Calculations on the band of the Si-O stretch of OH bonded to Si (mixed with the bend of OH bonded to Si; motion of the slab's own bonds; the higher in wavenumber of 2 such; one mode per cell) at the reacting site before the step O-H* + O-SiCl3* → (O)2SiCl2* + HCl (earlier: SiCl4 binds at O-H and loses Cl as HCl) on amorphous SiO2 with 4.1 OH per nm² (1.5 nm² cell) with PBEsol (remark: not checked against measurements; one small patch, and a learned potential made the glass; rough, from few k-points) yield a total in-plane IR intensity per cell (both components added) of 220 km/mol.